First-principles data

Q: What does r2SCAN give for substitutional Hf on the U site in orthorhombic UWB$_{4}$ (space group #65) (1 in 4) (remark: doubtful)?
A: The energy of substitution is 0.13 eV.

Task: estimate the LDA result for the (110) facet of monoclinic ZnGa$_{4}$Al$_{5}$ (space group #10) (6.1 Å film) (remark: doubtful: it includes the strain energy of another functional's geometry).
Answer: γ$_{surf}$ 0.84 J/m2

Q: What does PBEsol give for substitutional Sn on the Ge site (site 1 of 2) in orthorhombic UCo$_{2}$Ge$_{2}$ (space group #65) (1 in 12)?
A: The unit-cell edge length a is 5.688 Å, the unit cell dimension b is 5.669 Å, the c-axis lattice parameter is 9.565 Å, the avg. dopant–NN distance (5 neighbors) is 2.491 Å and the relative change in volume per atom is 1.868 %.

Task: estimate the HISS result for HgZn2S3 (space group P21).
Answer: computed bandgap 2.29 eV

Task: estimate the HSE06 result for monoclinic Ga$_{4}$As$_{3}$Sb (space group #8).
Answer: computed maximum gap around the Fermi energy 0.272 eV and computed electronic gap between occupied and empty levels 0.272 eV
Experimentally, GaAs0.75Sb0.25 (alloy, F-43m) has a band gap of 1.08 eV (film, 300 K, photoemission).

Q: What does TM give for a neutral C interstitial defect in hexagonal Ti$_{3}$Ta$_{2}$Ge$_{3}$ (space group #193) (32-atom cell, from the pure elements) (remark: doubtful: it includes the strain energy of another functional's geometry)?
A: The energy of formation is -2.30 eV.

Q: What does HSE06 give for the (11-20) facet of rhombohedral CoNiSn$_{4}$ (space group #166) (6.5 Å film)?
A: The computed bandgap is 0.00 eV.

Q: What does PET-OMAD-S (machine-learned potential) give for cubic ReAl$_{12}$ (space group #204)?
A: The volume is 16.1 Å³ per atom.